Task: estimate the hybrid DFT (HSE06) result for cubic WNi₇ (Fm3̄m) (+2.4% [111] uniaxial strain).
Answer: density of states within about 0.2 eV of the Fermi level 0.300 states/eV per atom and spin polarisation near the Fermi level -51.24 %

Q: What does DFT-PBEsol give for orthorhombic Mo₃Ru₃AgAl (Pmm2)?
A: The bulk modulus is 240 GPa.

Q: What does DFT-PBEsol give for orthorhombic Sn₄SbAs₂ (Fmm2)?
A: The volume is 29.5 Å³ per atom.

Task: estimate the hybrid DFT (HSE06) result for tetragonal Bi₄Ti₃O₁₂ (pressure: 7.5 GPa).
Answer: calculated band gap 3.32 eV
Experimentally, Bi4Ti3O12 (phase not stated) at ambient pressure has a band gap of 3.2 eV.